{"compound": "amorphous GeO2", "system": "one Ar atom, at one cell's lowest site, centred 2.97 Å from the nearest atom of the undisturbed glass, closest contact Ar to O 3.08 Å", "method": "PBE0-D3(BJ) on r²SCAN+rVV10 geometries", "remark": "not checked against measurements; a learned potential made the glass", "ΔE_sol (free gas → dissolved state, negative if exothermic) [eV]": -0.16}
{"compound": "diamond cubic silicon", "system": "Ge_Si–Zn_Si, spin-polarized, total moment 2 μB at charge state 0 and 1 μB at charge state -1", "method": "HISS", "remark": "the spin is unsure", "ΔQ (0/-1) [amu^½ Å]": 1.44, "maximum atomic displacement between charge states 0 and -1 [angstrom]": 0.10}
{"compound": "LuPdGe", "space_group": "Imm2", "system": "r²SCAN meta-GGA geometry, axes labelled b, c, a from longest to shortest", "method": "hybrid DFT (HSE06)", "Sharvin conductance per unit area through the (001) plane [×10¹⁵ S/m²]": 0.220, "Sharvin conductance per unit area through the (100) plane [×10¹⁵ S/m²]": 0.387, "Sharvin conductance per unit area through the (010) plane [×10¹⁵ S/m²]": 0.198, "Sharvin conductance per unit area through the (110) plane [×10¹⁵ S/m²]": 0.381, "Sharvin conductance per unit area through the (101) plane [×10¹⁵ S/m²]": 0.353, "Sharvin conductance per unit area through the (011) plane [×10¹⁵ S/m²]": 0.219}
{"compound": "a-GaZnO (Ga:Zn = 2:1)", "system": "O atom (neighbours Ga at 1.88 Å (which has 5 O), Zn at 1.98 Å (6 O), Ga at 1.99 Å (5 O), Zn at 2.13 Å (5 O)), sample 3, generated by quenching, no defect introduced, smeared by 1 eV, energy axis anchored to the peak position measured for ZnO", "method": "r²SCAN with a full core hole", "remark": "such values missed their lab check; a learned potential made the glass", "O K-edge XANES onset energy at σ = 0.25 Mb [eV]": 532.46, "intensity-weighted mean energy of the O K-edge absorption (528–548 eV) [eV]": 539.08, "E_peak (O K-edge XAS, peak 1 of 3) [eV]": 534.3, "energy of the 2nd of 3 maxima in the oxygen K-edge X-ray absorption spectrum [eV]": 541.8, "O K-edge XANES peak position (peak 3 of 3) [eV]": 546.7}
{"compound": "a-InGaO (In:Ga = 2:1)", "system": "O atom (neighbours In at 2.12 Å (which has 6 O), In at 2.15 Å (3 O), In at 2.19 Å (6 O); 3.67 Å from the defect) at an O vacancy (charge 0; the missing O was bonded to 4 In; nearest metals In at 1.8 Å, In at 2.1 Å, In at 2.3 Å, In at 2.7 Å and Ga at 3.7 Å), 1 eV broadening applied, energy calibrant: measured ZnO peak", "method": "r²SCAN with a full core hole", "remark": "not checked against measurements; a learned potential made the glass", "oxygen K-edge photoabsorption cross section at peak 1 of 3 [Mb]": 0.92, "oxygen K-edge photoabsorption cross section at peak 2 of 3 [Mb]": 0.73, "photoabsorption cross-section σ at the 3rd of 3 O K-edge peaks [Mb]": 0.44}
{"compound": "a-InGaZnO (In:Ga:Zn = 10:1:1)", "system": "O atom (neighbours In at 2.12 Å (which has 6 O), In at 2.15 Å (5 O), In at 2.20 Å (6 O), In at 2.27 Å (5 O)), melt-quench model no. 7, without defects", "method": "HSE06 ΔSCF on r²SCAN geometries", "remark": "not checked against measurements; a learned potential made the glass", "core-electron binding energy shift ΔCEBE of O 1s from the O mean in the defect-free film [eV]": -0.09}
{"compound": "7.5 S/nm² adsorbed on the initially bare 4H-SiC (11-20) surface", "system": "reaction S(g) → S(surface), periodic surface cell, 1.07 nm² in area", "method": "HSE06//r²SCAN+rVV10", "remark": "r2SCAN+rVV10 missed its lab check on metals", "mean ΔE_rxn from zero up to this coverage [eV]": -4.37}
{"compound": "amorphous Zr2Al2O7", "system": "reaction Zr-O + HBr → Zr-Br + H-O of one molecule with one Zr-O bond, at one 2.11 Å bond picked as typical, with the attacked Zr bonded to 7 O, and the leaving O to 1 Al and 2 Zr at angles of 107° and 115° to the bond, in the product", "method": "r²SCAN+rVV10", "remark": "a learned potential made the glass; other bonds change too; the molecule falls apart with no barrier; the attacked bond doesn't fully break", "Bader charge on Zr at the site of attack [e]": 2.60, "Bader effective charge of the departing O atom [e]": -1.50, "atoms-in-molecules (AIM) net charge of the molecule's bromine [e]": -0.65, "transferred-H Bader charge [e]": 0.64}
{"compound": "interstitial La in amorphous TaC", "system": "seeded in the largest open-volume sites and relaxed, site-averaged", "method": "PBEsol on r²SCAN geometries", "remark": "the same calculation in r2SCAN missed its lab check; a learned potential made the glass; some hops end in hardly any well; the glass settled further at some sites; other atoms move most in some hops; some hops don't start from their lowest state; single hops understate the barrier to diffusion", "energy barrier of the most facile single hop [eV]": 2.21}
{"compound": "B diffusion along the Σ11 (113)[1-10] symmetric tilt grain boundary in bcc Mo", "method": "DFT (r2SCAN)", "remark": "this method missed its lab check", "[1-10] diffusion activation energy, migration plus any defect formation [eV]": 2.06, "[33-2] diffusion activation energy, migration plus any defect formation [eV]": 3.91, "activation energy in the easiest direction minus the bulk value [eV]": 0.78, "activation energy in the easiest direction minus the bulk value, plus the segregation energy [eV]": -2.97}
{"compound": "dissociation of adsorbed CH2C(CH)CH2 into CH2C(C)CH2* and H* on Al-terminated NiAl(100)", "method": "harmonic transition-state theory on optB88-vdW//rev-vdW-DF2", "remark": "the same calculation in rev-vdW-DF2 missed its lab check on barriers; an H atom lies under the surface at this top, so a lower path may exist; a much lower path may exist", "lg(k_fwd/s⁻¹) at 200 °C": -5.1, "lg(k_fwd/s⁻¹) at 300 °C": -1.9, "lg(k_fwd/s⁻¹) at 400 °C": 0.3, "log10 of the reverse rate constant in s⁻¹ at 300 °C, per site at unit coverages": 0.1}
{"compound": "Ge", "space_group": "Fd-3m", "system": "interstitial F at the Lomer edge dislocation, Burgers vector 1/2⟨110⟩, line along ⟨110⟩, glide plane (001), core structure: 5/7 ring, one defect per 16.1 Å of line", "method": "HSE06 on r²SCAN geometries", "remark": "the same calculation in r2SCAN missed its lab check in Si; an electronic state is unsure; the crystal between the cell's cores is strongly sheared", "Eb to the dislocation (Eb > 0 attractive), EF − E_VBM = 0.05 eV [eV]": 1.15, "Eb to the dislocation (Eb > 0 attractive), EF − E_VBM = 0.14 eV [eV]": 1.15}